Within MACE-MPA-0 (machine-learned potential), Ni3Cu2Ga (space group Cmmm, No. 65) is found to have an arithmetic mean of the Voigt and Reuss shear moduli of 67.62 GPa, a Hill-averaged Young's modulus of 177.8 GPa, a νH of 0.315, a polycrystalline longitudinal sound velocity of 5.315 km/s, a vt (polycrystal) of 2.765 km/s and a θD from the mean sound velocity of 406.2 K.